formula, space group, system, theory, maximum PM-phase persistent d-shell moment [μ_B], largest instantaneous d-electron local moment [μ_B], quasi-particle mass in units of the bare band mass
ZrCo3Al2, P4/mmm, -, PBEsol+DMFT, 0.169, 1.402, 1.356
Ti2Zr2N, P4/mmm, -, PBEsol+DMFT, 0.141, 1.572, 1.104
RhIn2, Fm-3m, -, PBEsol+DMFT, 0.034, 1.109, 1.057
Ni3N, P6322, +2.4% biaxial strain in the (10-10) plane, PBEsol+DMFT, 0.100, 1.075, 1.573
YRu2GeSi, I4mm, "(001) biaxial strain, ε = +1%", PBEsol+DMFT, 0.055, 1.436, 1.081
TaMoSiC3, P3m1, -, PBEsol+DMFT, 0.285, 1.767, 1.161
NbC, Cmcm, at the lattice parameters of NbB, PBEsol+DMFT, 0.030, 1.662, 1.056
MoAl5, P6_322, -, PBEsol+DMFT, 0.070, 1.727, 1.056